{"compound": "GeSi5C5Sn", "space_group": "P3m1", "method": "rev-vdW-DF2", "volume per atom [Å^3/atom]": 13.0}
{"compound": "Al4TeSeS2", "space_group": "R3m", "method": "PBE+D3(BJ)", "calculated band gap Eg [eV]": 0.33}
{"compound": "titanium orthosilicate (TiSiO4)", "space_group": "Cmmm", "system": "+1% [001] uniaxial strain", "method": "GW (G₀W₀@PBE)", "calculated Eg^dir [eV]": 2.693}
{"compound": "WTaSe2Te2", "space_group": "P3m1", "method": "MS2", "density of electronic states g(E) within roughly 0.2 eV on either side of the Fermi level [states/eV per atom]": 0.520}
{"compound": "NbSi2C3", "space_group": "P3m1", "system": "-1.2% biaxial strain in the (11-20) plane", "method": "PBE", "volume per atom [Å^3/atom]": 11.5}
{"compound": "Cs2ClBr", "space_group": "P4mm", "method": "PBE", "remark": "without LO-TO splitting", "highest Γ-point phonon frequency [cm-1]": 135}
{"compound": "YCI", "system": "2D sheet, uniaxial Δa/a0 = +0.75%, with a the shortest lattice vector", "method": "PBEsol", "unit-cell parameter a [Å]": 3.864, "cell length b [Å]": 7.163, "average nearest-neighbor distance ⟨dNN⟩ [Å]": 2.239, "thickness t measured between outermost atomic centres [Å]": 6.896, "d_min(C–first shell) [Å]": 1.326, "distance from C to its farthest first-shell neighbor [Å]": 1.326}
{"compound": "HfSnSiGeTe8", "system": "2D sheet", "method": "PBE", "remark": "doubtful", "CBM depth below vacuum [eV]": 4.64}
{"compound": "PtAg3", "space_group": "P2/m", "method": "rSCAN", "calculated band gap Eg [eV]": 0.00}
{"compound": "BiSbSTe2", "space_group": "Pm", "method": "MACE-MPA-0 (machine-learned potential)", "E_f [eV per atom]": -0.22}
{"compound": "SnGe3HfSiN8", "space_group": "Pm", "system": "+0.75% [100] uniaxial strain", "method": "PBE", "distance from Ge to its farthest first-shell neighbor [Å]": 1.934, "average strain perpendicular to the loading direction [%]": -0.232}
{"compound": "Sr3Ti2SnO9", "space_group": "P4/mmm", "system": "-2.4% [100] uniaxial strain", "method": "PBE", "strain-induced change in total energy [meV per atom]": 6.575, "uniaxial stress (+ tensile, − compressive) [GPa]": -6.867}
{"compound": "B5P2As2Sb", "space_group": "Imm2", "method": "r²SCAN", "unit-cell parameter a [Å]": 3.374, "cell length b [Å]": 3.376, "c lattice constant [Å]": 23.99, "calculated density [g/cm³]": 4.710, "average nearest-neighbor distance ⟨dNN⟩ [Å]": 2.048}
{"compound": "OsPt2", "space_group": "Immm", "method": "r²SCAN", "density of electronic states g(E) within roughly 0.2 eV on either side of the Fermi level [states/eV per atom]": 1.301, "Fermi velocity averaged over the Fermi surface [10⁵ m/s]": 3.558}
{"compound": "carbon dioxide (CO2)", "space_group": "Fd-3m", "method": "GLLB-SC", "calculated Eg^dir [eV]": 6.800}
{"compound": "cubic lanthanum aluminate", "space_group": "Pm-3m", "system": "-3% [110] uniaxial strain", "method": "MACE-MPA-0 (machine-learned potential)", "strain-induced change in total energy [meV per atom]": 10.55, "uniaxial stress (+ tensile, − compressive) [GPa]": -10.29}
{"compound": "W2Mo5", "space_group": "C2/m", "system": "-1.5% uniaxial strain along [001], other dimensions held", "method": "EAM (force field)", "strain-induced change in total energy [meV per atom]": 5.395, "uniaxial stress (+ tensile, − compressive) [GPa]": -7.384}
{"compound": "cadmium germanium nitride (CdGeN2)", "space_group": "P3m1", "method": "SevenNet-l3i5 (machine-learned potential)", "Voigt–Reuss–Hill shear modulus [GPa]": 45.83, "E_Hill [GPa]": 122.3, "stiffness matrix element C11 [GPa]": 162.3, "stiffness matrix element C12 [GPa]": 91.36, "stiffness matrix element C13 [GPa]": 86.27, "stiffness matrix element C33 [GPa]": 287.1}
{"compound": "Mn3PtN", "space_group": "P-4m2", "method": "PBEsol", "unit-cell parameter a [Å]": 3.851, "c lattice constant [Å]": 3.814, "calculated density [g/cm³]": 10.98, "average nearest-neighbor distance ⟨dNN⟩ [Å]": 2.061, "d_min(N–first shell) [Å]": 1.907, "distance from N to its farthest first-shell neighbor [Å]": 1.928}
{"compound": "Li6Se2ClI", "space_group": "P4/mmm", "method": "r²SCAN", "calculated band gap Eg [eV]": 4.00}
{"compound": "K3Ag3P2", "space_group": "Pmmm", "method": "PBEsol", "calculated band gap Eg [eV]": 0.00}
{"compound": "WSe3", "space_group": "Pm-3m", "method": "PBE+D3(BJ)", "volume per atom [Å^3/atom]": 29.6}
{"compound": "TiSi2O6", "space_group": "C222", "system": "at 12 GPa", "method": "PBEsol", "remark": "doubtful", "hole eff. mass (directional harmonic avg.) [m_0]": 2.198}
{"compound": "SnSi2O6", "space_group": "C2", "method": "PET-OMAD-S (machine-learned potential)", "bulk modulus K [GPa]": 28}
{"compound": "AuCuSn2", "space_group": "R-3", "method": "PW91", "remark": "without LO-TO splitting", "highest Γ-point phonon frequency [cm-1]": 199}
{"compound": "Si5CGe4", "space_group": "R3m", "system": "under biaxial strain of +3% in the (0001) plane", "method": "PBE", "density of electronic states g(E) within roughly 0.2 eV on either side of the Fermi level [states/eV per atom]": 0.074, "strain-induced change in total energy [meV per atom]": 19.57, "half-trace of the in-plane stress tensor (compression negative) [GPa]": 5.047}
{"compound": "K3BaSe2Cl", "space_group": "P4/mmm", "method": "rev-vdW-DF2", "effective mass of electrons [m_0]": 0.31}
{"compound": "ZrGeSi2O8", "space_group": "Pm", "method": "r2SCAN+D3(BJ)-ATM", "volume per atom [Å^3/atom]": 9.3}
{"compound": "Mn2PCl", "space_group": "P3m1", "system": "AFM stacking of FM (0001) layers", "method": "PBEsol", "unit-cell parameter a [Å]": 2.940, "c lattice constant [Å]": 7.654, "calculated density [g/cm³]": 5.109, "average nearest-neighbor distance ⟨dNN⟩ [Å]": 2.231}
{"compound": "PZT 50/50 (Pb2ZrTiO6)", "space_group": "I4mm", "system": "under biaxial strain of -1% in the (001) plane", "method": "PET-OMAD-S (machine-learned potential)", "volume per atom [Å^3/atom]": 13.3}
{"compound": "RbAgO", "space_group": "I4/mmm", "system": "under biaxial strain of -1% in the (001) plane", "method": "PBEsol", "effective mass of electrons [m_0]": 0.49}
{"compound": "KNaGeF6", "space_group": "F-43m", "system": "under biaxial strain of -1% in the (001) plane", "method": "PBE", "calculated Eg^dir [eV]": 5.720}